With DFT (r2SCAN), we obtain for LaSrBr5 (Cc, no. 9) a net magnetic moment μ of 0.0 μ_B/atom.
Calculations on Cs2SO4 (Fddd, no. 70) with DFT (r2SCAN) yield a net magnetic moment μ of 0.0 μ_B/atom.
With DFT (r2SCAN), we obtain for KC2O3F3 (P1, no. 1) a net magnetic moment μ of 0.0 μ_B/atom.
Calculations on In2Li (Cmcm, no. 63) with DFT (r2SCAN) yield a net magnetic moment μ of 0.0 μ_B/atom.
With DFT (r2SCAN), we obtain for Pb3Sb (Cmcm, no. 63) a net magnetic moment μ of 0.0 μ_B/atom.
Calculations on Os2BaAs2 (I4/mmm, no. 139) with DFT (PBEsol) yield a net magnetic moment μ of 0.0 μ_B/atom.
Calculations on LuInAl2 (P4/mmm) with DFT (r2SCAN) yield a net magnetic moment μ of 0.0 μ_B/atom.
Calculations on Rb2GeAs2 (Ibam) with DFT (PBE) yield a net magnetic moment μ of 0.0 μ_B/atom.
With DFT (r2SCAN), we obtain for MgScO(BO3) (P21/m) a net magnetic moment μ of 0.0 μ_B/atom.
With DFT (PBEsol), we obtain for TiZnHo2O6 (P2_1/m, no. 11) (remark: 4f moments left out) a net magnetic moment μ of 0.0 μ_B/atom.
Calculations on Si4O7F2 (P1, no. 1) with r2SCAN+rVV10 yield a net magnetic moment μ of 0.0 μ_B/atom.
Calculations on IBr2Cl (P2_1/m, no. 11) with r2SCAN+rVV10 yield a net magnetic moment μ of 0.0 μ_B/atom.
Calculations on BaCuAs (P63/mmc) with r2SCAN+rVV10 yield a net magnetic moment μ of 0.0 μ_B/atom.
With DFT (r2SCAN), we obtain for Fe2Ca2N3 (C2/m, no. 12) a net magnetic moment μ of 0.0 μ_B/atom.
With DFT (r2SCAN), we obtain for LaCu4Ga (Cmmm) a net magnetic moment μ of 0.0 μ_B/atom.
Calculations on LaIn3Te4 (Pm-3m) with r2SCAN+rVV10 yield a net magnetic moment μ of 0.0 μ_B/atom.
With r2SCAN+rVV10, we obtain for AgPt5P (P4/mmm, no. 123) a net magnetic moment μ of 0.0 μ_B/atom.
With DFT (r2SCAN), we obtain for ordered Hf0.4Zr0.6Si (Cmcm, no. 63) a net magnetic moment μ of 0.0 μ_B/atom.
With DFT (r2SCAN), we obtain for V2URaN6 (P4/mmm, no. 123) a net magnetic moment μ of 0.0 μ_B/atom.
Calculations on Ir3YB2 (P6/mmm, no. 191) with DFT (r2SCAN) yield a net magnetic moment μ of 0.0 μ_B/atom.
Calculations on Li6NiCo2O6F3 (C2/m) with r2SCAN+U (remark: the magnetic order is undecided) yield a net magnetic moment μ of 0.1 μ_B/atom.
Calculations on BiGeI (R-3m) with rev-vdW-DF2 yield a net magnetic moment μ of 0.0 μ_B/atom.
With DFT (r2SCAN), we obtain for Rh2Ru2Lu5La2 (I4/mmm, no. 139) (remark: the magnetic order is undecided) a net magnetic moment μ of 0.0 μ_B/atom.
Calculations on Nb2Ni7Ga5 (P-3m1) with DFT (r2SCAN) yield a net magnetic moment μ of 0.0 μ_B/atom.
With DFT (r2SCAN), we obtain for HgCu2I4 (P-4m2, no. 115) a net magnetic moment μ of 0.0 μ_B/atom.
Calculations on InNaGeTe4 (I-4, no. 82) with DFT (PBEsol) yield a net magnetic moment μ of 0.0 μ_B/atom.
With r2SCAN+rVV10, we obtain for Tl5Cs3 (Cmcm, no. 63) a net magnetic moment μ of 0.0 μ_B/atom.
With r2SCAN+rVV10, we obtain for PbMg3O (Pm-3m, no. 221) a net magnetic moment μ of 0.0 μ_B/atom.
Calculations on half-Heusler TiIrAs (F-43m) with r2SCAN+rVV10 yield a net magnetic moment μ of 0.0 μ_B/atom.
With DFT (PBEsol), we obtain for LiIrPtGa (F-43m) a net magnetic moment μ of 0.0 μ_B/atom.
With DFT (r2SCAN), we obtain for MoWBC (Cmcm, no. 63) a net magnetic moment μ of 0.0 μ_B/atom.
Calculations on ThTe2I2 (C2/m, no. 12) with r2SCAN+D4 yield a net magnetic moment μ of 0.0 μ_B/atom.